First-principles data

bulk Cr2O3 (R-3c), etch reaction 1/2 Cr2O3(s) + 3 HCOOH(g) → Cr(HCOO)3(g) + 1.5 H2O(g)
functional: r2SCAN+rVV10
remark: the last uptake includes an O atom's return to its site
net reaction energy per atom removed: 0.76 eV

amorphous-phase HfOF$_2$, reaction Hf* + 4 F* + 3 Hacac(g) → Hf vacancy + HfF(acac)3(g) + 3 HF(g) at a top Hf atom (originally bonded to 6 F), 1.39 nm² surface cell
functional: r2SCAN+rVV10
remark: this method missed its lab check on which materials etch; one site of one small amorphous model
net reaction energy per atom removed: 2.64 eV

beta-PbF$_2$ (111), reaction Pb* + 2 F* + 2 SiH4(g) → Pb vacancy + PbH2(g) + 2 SiH3F(g) at a top Pb atom (originally bonded to 7 F), 1.35 nm² surface cell
functional: r2SCAN+rVV10
remark: this method missed its lab check on which materials etch; may include a rearrangement of the surface; the vacancy's form may be peculiar to r2SCAN+rVV10
net reaction energy per atom removed: 2.71 eV

crystalline ScF$_3$ (Pm-3m), etch reaction ScF3(s) + 2 PEt3(g) → ScF3(PEt3)2(g)
functional: ωB97M-V//r2SCAN+rVV10
remark: only r2SCAN+rVV10 has a lab check's verdict
net reaction energy per atom removed: 1.49 eV

fluorinated m-ZrO$_2$($\bar{1}$11), F areal density 18.0 × 10¹⁴ cm⁻², reaction Zr* + 4 F* + 2 Sn(acac)2(g) → Zr vacancy + ZrF2(acac)2(g) + 2 SnF(acac)(g) at a top Zr atom (originally bonded to 6 F; already out on the surface, 6.4 Å from its lattice site), surface: rebuilt, cell area: 1.33 nm²
functional: ωB97M-V//r2SCAN+rVV10
remark: r2SCAN+rVV10 missed its lab check on which materials etch; the last uptake includes an O atom's return to its site; the surface has many rebuilt forms, and lower ones may exist; the surface is metastable, as it has a lower form
net reaction energy per atom removed: 1.64 eV

fluorinated rutile SnO2(110), with 9.3 F per nm², reaction Sn* + 4 F* + 2 C2H6(g) → Sn vacancy + SnF2(C2H5)2(g) + 2 HF(g) at a top Sn atom (originally bonded to 5 O and 1 F), 1.29 nm² cell
functional: r2SCAN+rVV10
remark: this method missed its lab check on which materials etch; sensitive to the slab's thickness
net reaction energy per atom removed: 7.04 eV

crystalline LaCl$_3$ (P63/m), etch reaction LaCl3(s) + 2 H(Me2amd)(g) → LaCl(Me2amd)2(g) + 2 HCl(g) (Me2amd = N,N'-dimethylacetamidinate)
functional: rev-vdW-DF2//r2SCAN+rVV10
remark: only r2SCAN+rVV10 has a lab check's verdict
net reaction energy per atom removed: 3.86 eV

bulk MgF2 (P42/mnm), etch reaction MgF2(s) + en(g) → MgF2(en)(g) (en = ethylenediamine)
functional: rev-vdW-DF2//r2SCAN+rVV10
remark: only r2SCAN+rVV10 has a lab check's verdict
net reaction energy per atom removed: 1.87 eV

CoCl$_2$(10$\bar{1}$4) slab, reaction Co* + 2 Cl* + N2H4(g) → Co vacancy + CoCl2(N2H4)(g) at a top Co atom (originally bonded to 5 Cl), 1.49 nm² surface cell
functional: r2SCAN+rVV10
remark: not checked against measurements
net reaction energy per atom removed: 1.52 eV

crystalline InF$_3$ (R-3c), etch reaction InF3(s) + 2 PEt3(g) → InF3(PEt3)2(g)
functional: RPBE//r2SCAN+rVV10
remark: only r2SCAN+rVV10 has a lab check's verdict
net reaction energy per atom removed: 0.02 eV

crystalline GaF$_3$ (R-3c), etch reaction GaF3(s) + 2 H2(g) → GaH2F(g) + 2 HF(g)
functional: RPBE//r2SCAN+rVV10
remark: only r2SCAN+rVV10 has a lab check's verdict
net reaction energy per atom removed: 1.98 eV

crystalline CuBr (F-43m), etch reaction CuBr(s) + pyridine(g) → CuBr(py)(g) (py = pyridine)
functional: RPBE//r2SCAN+rVV10
remark: only r2SCAN+rVV10 has a lab check's verdict
net reaction energy per atom removed: -0.36 eV